DFT results

[r2SCAN] Mg2STe (I-42d): Voigt–Reuss–Hill shear modulus = 17.23 GPa, Young's modulus E in the Hill approximation = 46.16 GPa, c11 = 61.11 GPa, c12 = 41.48 GPa, c13 = 41.66 GPa
[SevenNet-0 (machine-learned potential)] Pt8Ni2ZnHg (I4/mmm): Voigt–Reuss–Hill shear modulus = 34.30 GPa, Young's modulus E in the Hill approximation = 96.33 GPa, highest zone-center phonon frequency of the computed cell = 206.8 1/cm, mixing energy relative to Pt4NiZn and Pt4NiHg in the P4/mmm structure = 14.10 meV atom⁻¹, Poisson's ratio (Voigt–Reuss–Hill average) = 0.404, longitudinal sound velocity vl (polycrystalline) = 3.490 km s⁻¹
[PBEsol] Ga2Al2BAs5 (R3m): Voigt–Reuss–Hill shear modulus = 44.03 GPa, Young's modulus E in the Hill approximation = 110.9 GPa, c11 = 136.0 GPa, c12 = 47.82 GPa, c13 = 39.69 GPa, c33 = 167.8 GPa
[MACE-MPA-0 (machine-learned potential)] Sr2Au2CoO2S2 (I4/mmm): Voigt–Reuss–Hill shear modulus = 28.48 GPa, Young's modulus E in the Hill approximation = 75.52 GPa, c11 = 120.7 GPa, c12 = 73.48 GPa, c13 = 43.68 GPa, c33 = 99.58 GPa
[PET-MAD-S 1.6 (machine-learned potential)] GaCa2Ge (Amm2, #38): Voigt–Reuss–Hill shear modulus = 34.59 GPa, Young's modulus E in the Hill approximation = 82.32 GPa, Poisson's ratio (Voigt–Reuss–Hill average) = 0.190, longitudinal sound velocity vl (polycrystalline) = 4.988 km s⁻¹, polycrystalline transverse sound velocity = 3.086 km s⁻¹, θD from the mean sound velocity = 344.6 K
[MACE-MPA-0 (machine-learned potential)] PbGe3O8 (R-3, #148): Voigt–Reuss–Hill shear modulus = 96.03 GPa, Young's modulus E in the Hill approximation = 245.2 GPa, highest zone-center phonon frequency of the computed cell = 677.4 1/cm, Poisson's ratio (Voigt–Reuss–Hill average) = 0.277, longitudinal sound velocity vl (polycrystalline) = 6.394 km s⁻¹, polycrystalline transverse sound velocity = 3.553 km s⁻¹
[SevenNet-0 (machine-learned potential)] Ta6ZnGa2Al3 (C2): Voigt–Reuss–Hill shear modulus = 33.43 GPa, Young's modulus E in the Hill approximation = 93.05 GPa, highest zone-center phonon frequency of the computed cell = 352.1 1/cm, Poisson's ratio (Voigt–Reuss–Hill average) = 0.392, longitudinal sound velocity vl (polycrystalline) = 4.056 km s⁻¹, polycrystalline transverse sound velocity = 1.711 km s⁻¹
[PBEsol] Mg2Hg2Se3Te (P-4m2, #115): Voigt–Reuss–Hill shear modulus = 14.11 GPa, Young's modulus E in the Hill approximation = 38.41 GPa, c11 = 72.58 GPa, c12 = 30.51 GPa, c13 = 40.55 GPa
[PET-OMat-S (machine-learned potential)] SnAu4Sb (P4/mmm, #123): Voigt–Reuss–Hill shear modulus = 12.88 GPa, Young's modulus E in the Hill approximation = 36.91 GPa, c11 = 95.88 GPa, c12 = 78.41 GPa, c13 = 85.44 GPa, c33 = 182.6 GPa
[LDA] Ba2TeCl2 (P-3m1, #164): Voigt–Reuss–Hill shear modulus = 15.63 GPa, Young's modulus E in the Hill approximation = 41.77 GPa, c11 = 60.67 GPa, c12 = 32.82 GPa, c13 = 34.98 GPa
[PET-MAD-S 1.6 (machine-learned potential)] Zn2AuMg (I4/mmm, #139): Voigt–Reuss–Hill shear modulus = 23.25 GPa, Young's modulus E in the Hill approximation = 63.59 GPa, c11 = 114.5 GPa, c12 = 83.96 GPa, c13 = 64.62 GPa, c33 = 85.68 GPa
[PBEsol] Ba3In2As4 (C2/m): Voigt–Reuss–Hill shear modulus = 19.90 GPa, Young's modulus E in the Hill approximation = 50.99 GPa, Poisson's ratio (Voigt–Reuss–Hill average) = 0.281, longitudinal sound velocity vl (polycrystalline) = 3.368 km s⁻¹, polycrystalline transverse sound velocity = 1.859 km s⁻¹, θD from the mean sound velocity = 198.2 K
[PET-OMat-S+D3(BJ) (machine-learned potential)] TiMnCu2S2Se2 (Fmm2, #42) (remark: not the ground state): Voigt–Reuss–Hill shear modulus = 14.44 GPa, Young's modulus E in the Hill approximation = 40.74 GPa, Poisson's ratio (Voigt–Reuss–Hill average) = 0.411, longitudinal sound velocity vl (polycrystalline) = 4.526 km s⁻¹, polycrystalline transverse sound velocity = 1.760 km s⁻¹, θD from the mean sound velocity = 218.4 K
[PET-OMat-S (machine-learned potential)] AlCuNi (Imm2, #44): Voigt–Reuss–Hill shear modulus = 43.88 GPa, Young's modulus E in the Hill approximation = 119.8 GPa, Poisson's ratio (Voigt–Reuss–Hill average) = 0.365, longitudinal sound velocity vl (polycrystalline) = 5.497 km s⁻¹, polycrystalline transverse sound velocity = 2.532 km s⁻¹, θD from the mean sound velocity = 370.3 K
[PET-OMat-S (machine-learned potential)] Al2Ag4TiSc (P4/mmm, #123): Voigt–Reuss–Hill shear modulus = 28.85 GPa, Young's modulus E in the Hill approximation = 79.06 GPa, c11 = 167.4 GPa, c12 = 40.54 GPa, c13 = 95.89 GPa, c33 = 115.4 GPa
[PET-OMAD-S (machine-learned potential)] HfZrCu2 (P4mm): Voigt–Reuss–Hill shear modulus = 49.47 GPa, Young's modulus E in the Hill approximation = 130.4 GPa, c11 = 156.0 GPa, c12 = 99.06 GPa, c13 = 98.63 GPa, c33 = 175.2 GPa
[MACE-MPA-0 (machine-learned potential)] ZnCa3O4 (Cmmm, #65): Voigt–Reuss–Hill shear modulus = 48.33 GPa, Young's modulus E in the Hill approximation = 126.6 GPa, Poisson's ratio (Voigt–Reuss–Hill average) = 0.309, longitudinal sound velocity vl (polycrystalline) = 6.660 km s⁻¹, polycrystalline transverse sound velocity = 3.500 km s⁻¹, θD from the mean sound velocity = 493.9 K
[PET-OMat-S (machine-learned potential)] Sn2CaSrTeS3 (Pm, #6): Voigt–Reuss–Hill shear modulus = 17.29 GPa, Young's modulus E in the Hill approximation = 43.09 GPa, highest zone-center phonon frequency of the computed cell = 236.1 1/cm, mixing energy relative to SrCaSn2Te4 and SrCaSn2S4 in the P2/m structure = 30.28 meV atom⁻¹, Poisson's ratio (Voigt–Reuss–Hill average) = 0.246, longitudinal sound velocity vl (polycrystalline) = 3.488 km s⁻¹
[SevenNet-0 (machine-learned potential)] In4YLa3O12 (Pm, #6): Voigt–Reuss–Hill shear modulus = 50.69 GPa, Young's modulus E in the Hill approximation = 135.4 GPa, highest zone-center phonon frequency of the computed cell = 562.3 1/cm, mixing energy relative to LaInO3 and YInO3 in the Pnma structure = 4.511 meV atom⁻¹, Poisson's ratio (Voigt–Reuss–Hill average) = 0.335, longitudinal sound velocity vl (polycrystalline) = 5.504 km s⁻¹
[PET-OMAD-S (machine-learned potential)] Zr2YMgC (P4/mmm, #123): Voigt–Reuss–Hill shear modulus = 63.01 GPa, Young's modulus E in the Hill approximation = 155.7 GPa, c11 = 216.6 GPa, c12 = 59.08 GPa, c13 = 39.82 GPa, c33 = 180.2 GPa
[PET-OMat-S+D3(BJ) (machine-learned potential)] AuAlS2 (R-3m): Voigt–Reuss–Hill shear modulus = 20.75 GPa, Young's modulus E in the Hill approximation = 57.72 GPa, c11 = 120.3 GPa, c12 = 42.23 GPa, c13 = 53.67 GPa, c33 = 336.7 GPa
[PET-OMAD-S (machine-learned potential)] SrBrCl (F-43m, #216): Voigt–Reuss–Hill shear modulus = 10.23 GPa, Young's modulus E in the Hill approximation = 27.87 GPa, highest zone-center phonon frequency of the computed cell = 160.0 1/cm, mixing energy relative to SrCl2 and SrBr2 in the Fm-3m structure = 15.70 meV atom⁻¹, Poisson's ratio (Voigt–Reuss–Hill average) = 0.362, longitudinal sound velocity vl (polycrystalline) = 3.554 km s⁻¹
[PET-OMAD-S (machine-learned potential)] GaZr2N (P6_3/mmc, #194): Voigt–Reuss–Hill shear modulus = 81.30 GPa, Young's modulus E in the Hill approximation = 204.2 GPa, c11 = 239.7 GPa, c12 = 82.97 GPa, c13 = 97.10 GPa, c33 = 220.8 GPa
[PBEsol] ZrNH (F-43m, #216): Voigt–Reuss–Hill shear modulus = 103.4 GPa, Young's modulus E in the Hill approximation = 265.4 GPa, c11 = 349.4 GPa, c12 = 130.8 GPa, c44 = 99.69 GPa